Computed values

* Te2As2S (R-3m, #166), 2D sheet, 2L: HSE06+D3 ionization energy 5.1 eV
* Hf2MoPd (110) surface (Fm-3m, #225), thickness t = 11.5 Å: r2SCAN meta-GGA vacuum work function 4.3 eV
* Hf2ZrS4Se2, Nb substituting for Zr in a sheet, 1-in-4 replacement: HISS calculated HOMO-LUMO energy gap ΔEHL 1.664 eV, total spin moment per cell 1 μ_B, largest on-site spin moment 0.689 μ_B
* Nb5Rh (P2/m): r2SCAN meta-GGA Debye temperature from elastic constants 333.8 K